Calculated properties

non-crystalline SiO2 with 4.1 surface OH per nm², reaction OH* + MeSO3H → O3SMe* + H2O (surface group's replacement), 1.45 nm² cell by transition-state theory on ωB97M-V//r2SCAN+rVV10 with a CCSD(T) cluster correction (remark: not checked against measurements; one patch of a glass that a learned potential made) => log10 k (s⁻¹) for barrier crossing from the adsorbed state, 400 °C 4.1
clean Si(001)-2×1, strained by −3.0% in its plane, reaction Ge (second layer) + Si (top layer) → Ge (top layer) + Si (second layer) (direct exchange between the top two layers; the two bonded atoms swap places directly, with no adatom or vacancy to help), 2.22 nm² cell by transition-state theory on RPBE//r2SCAN+rVV10 (remark: not checked against measurements; a bare dimer is flat rather than buckled in some state) => log10(k/s⁻¹) at 400 °C 5.6, log10(k/s⁻¹) at 600 °C 7.4, log10(k/s⁻¹) at 800 °C 8.6, log10(k/s⁻¹) at 1000 °C 9.4
H/Si(111) surface, H-covered everywhere but the reaction site, reaction Si2H6(g) → SiH3* + SiH3* (dissociative adsorption) at two neighbouring top atoms (bare Si and bare Si), 1.15 nm² cell by transition-state theory on HSE06-D3(BJ)//r2SCAN+rVV10 (remark: r2SCAN+rVV10 missed its lab check on barriers) => log10 k (s⁻¹) for barrier crossing from the adsorbed state, 800 °C 9.1, log10 k (s⁻¹) for barrier crossing from the adsorbed state, 1000 °C 9.5